{"formula": "Zr3AlN", "sg": "Cmcm", "xc": "MS-PBEl", "calculated band gap [eV]": 0.0}
{"formula": "Ca2FeMoO6", "sg": "P21/c", "case": "(010) surface, 8.3 Å film", "xc": "r2SCAN", "remark": "doubtful", "calculated band gap [eV]": 0.0}